Simulation summary

Crystal; Symmetry; System; Method; Result
SiS2; I-4; temperature: 300; DFT-r2SCAN; lattice thermal conductivity κL in the c direction at 300 K from the phonon BTE with the r2SCAN functional 3.43 W/m·K
Al6WO12; R-3; temperature: 300; DFT-r2SCAN; lattice thermal conductivity κL in the c direction at 300 K from the phonon BTE with the r2SCAN functional 7.34 W/m·K
Li2ZnGeS4; I-4; temperature: 300; DFT-r2SCAN; lattice thermal conductivity κL in the c direction at 300 K from the phonon BTE with the r2SCAN functional 12.78 W/m·K
CsKLiBiO3; P21/m; temperature: 300; DFT-r2SCAN; lattice thermal conductivity κL in the c direction at 300 K from the phonon BTE with the r2SCAN functional 0.94 W/m·K
CuB4As3S2; I-4m2; temperature: 300; DFT-r2SCAN; lattice thermal conductivity κL in the c direction at 300 K from the phonon BTE with the r2SCAN functional 11.64 W/m·K
sulvanite-type copper vanadium telluride; -; temperature: 300, grain: 50; r²SCAN+rVV10; "lattice thermal conductivity κL in the c direction at 300 K from the phonon BTE with the r2SCAN functional 6.87 W/m·K; κL/κL,bulk for 50 nm grains at 300 K (r2SCAN+vdW) 36 %"
BeNb2SiO8; I-4m2; temperature: 300; DFT-r2SCAN; lattice thermal conductivity κL in the c direction at 300 K from the phonon BTE with the r2SCAN functional 8.46 W/m·K
chalcopyrite BeGeAs2; -; temperature: 300; r²SCAN+rVV10; "lattice thermal conductivity κL in the c direction at 300 K from the phonon BTE with the r2SCAN functional 45.92 W/m·K; relative increase in κph at T = 300 K with all elements monoisotopic (r²SCAN including dispersion forces) 5.6 %"
ZnInNS; P3m1; temperature: 300, grain: 20; r²SCAN+rVV10; lattice thermal conductivity κL in the c direction at 300 K from the phonon BTE with the r2SCAN functional 30.50 W/m·K
LaNdZr2O7; Imma; temperature: 300; DFT-r2SCAN; lattice thermal conductivity κL in the c direction at 300 K from the phonon BTE with the r2SCAN functional 1.32 W/m·K
CdIn4P4Se; R3m; temperature: 300; r²SCAN+rVV10; lattice thermal conductivity κL in the c direction at 300 K from the phonon BTE with the r2SCAN functional 8.35 W/m·K
MgAl2Nb4O10; Pnnm; temperature: 300; DFT-r2SCAN; "lattice thermal conductivity κL in the c direction at 300 K from the phonon BTE with the r2SCAN functional 56.83 W/m·K; r2SCAN lattice thermal conductivity to linear CTE ratio κL/α at 300 K 7.17 MW/m"